{"formula": "Sn2RhBaSb", "sg": "No. 107", "xc": "DFT (r2SCAN)", "phonon-limited resistivity at 300 K [μΩ cm]": 31}
{"formula": "Ba2KGe2Cl", "sg": "No. 65", "xc": "DFT-PBEsol", "phonon-limited resistivity at 300 K [μΩ cm]": 68}
{"formula": "InTi3C2", "sg": "No. 160", "xc": "DFT-PBEsol", "phonon-limited resistivity at 300 K [μΩ cm]": 13}
{"formula": "1T-PtTe2", "xc": "DFT (r2SCAN)", "phonon-limited resistivity at 300 K [μΩ cm]": 33}
{"formula": "Ti2Mg2CO3", "sg": "No. 166", "xc": "DFT (r2SCAN)", "phonon-limited resistivity at 300 K [μΩ cm]": 34}
{"formula": "Y2AsS", "sg": "No. 166", "xc": "DFT-PBEsol", "phonon-limited resistivity at 300 K [μΩ cm]": 17}
{"formula": "TlLu3N", "sg": "No. 221", "xc": "DFT (r2SCAN)", "phonon-limited resistivity at 300 K [μΩ cm]": 24}
{"formula": "Pd2LaSi2", "sg": "No. 139", "xc": "DFT-PBEsol", "phonon-limited resistivity at 300 K [μΩ cm]": 19}
{"formula": "Ir2NaSi2", "sg": "No. 139", "xc": "DFT-PBEsol", "phonon-limited resistivity at 300 K [μΩ cm]": 27}
{"formula": "Nb2BeBP", "sg": "P-6m2", "xc": "DFT-PBEsol", "phonon-limited resistivity at 300 K [μΩ cm]": 28}
{"formula": "YbAg2Si2", "sg": "I4/mmm", "xc": "DFT (r2SCAN)", "phonon-limited resistivity at 300 K [μΩ cm]": 12}
{"formula": "Ru2YGe2", "sg": "No. 139", "xc": "DFT-PBEsol", "phonon-limited resistivity at 300 K [μΩ cm]": 21}
{"formula": "ThZnSi", "sg": "P63/mmc", "xc": "DFT (r2SCAN)", "phonon-limited resistivity at 300 K [μΩ cm]": 19}
{"formula": "Sn3PdBa", "sg": "No. 107", "xc": "DFT (r2SCAN)", "phonon-limited resistivity at 300 K [μΩ cm]": 20}
{"formula": "HgPt2Li", "sg": "No. 123", "xc": "DFT (r2SCAN)", "phonon-limited resistivity at 300 K [μΩ cm]": 8}
{"formula": "Y2SiI", "sg": "P63/mmc", "xc": "DFT (r2SCAN)", "phonon-limited resistivity at 300 K [μΩ cm]": 37}
{"formula": "TcAcSi", "sg": "No. 129", "xc": "DFT (r2SCAN)", "phonon-limited resistivity at 300 K [μΩ cm]": 77}
{"formula": "Re2NaO6", "sg": "No. 225", "xc": "DFT (r2SCAN)", "phonon-limited resistivity at 300 K [μΩ cm]": 5}
{"formula": "ScHoB4", "sg": "No. 71", "xc": "DFT (r2SCAN)", "phonon-limited resistivity at 300 K [μΩ cm]": 13}
{"formula": "CuSe2", "sg": "Pnnm", "xc": "DFT-PBEsol", "phonon-limited resistivity at 300 K [μΩ cm]": 26}
{"formula": "Zn2Be3Co", "sg": "No. 166", "xc": "DFT-PBEsol", "phonon-limited resistivity at 300 K [μΩ cm]": 10}
{"formula": "fluorite-type NbH2", "sg": "Fm-3m", "xc": "DFT-PBEsol", "phonon-limited resistivity at 300 K [μΩ cm]": 11}
{"formula": "L12 Al3Ti", "xc": "DFT (r2SCAN)", "phonon-limited resistivity at 300 K [μΩ cm]": 11, "measured": "Al3Ti (phase not stated): resistivity 16.5 μΩ cm (fused sample)"}
{"formula": "ZnNi", "sg": "No. 51", "xc": "DFT-PBEsol", "phonon-limited resistivity at 300 K [μΩ cm]": 5}